According to r2SCAN+rVV10, BaMg2Sb2 (barium magnesium antimonide) (I4/mmm, no. 139) (at 600 K) has a phonon thermal conductivity along the a axis of 1.3 W/mK, a κL,b of 1.3 W/mK and a lattice thermal conductivity along the c axis of 0.64 W/mK.
According to r2SCAN+SOC, HfS2 (P21/m) has an intrinsic σ/τ along the most conductive axis at 900 K of 0.0016 ×10¹⁸ per Ω m s, a second-highest principal conductivity over scattering time at 900 K without doping of 0.00078 ×10¹⁸ per Ω m s and an undoped σ/τ along the least conducting axis at 900 K of 0.00052 ×10¹⁸ per Ω m s.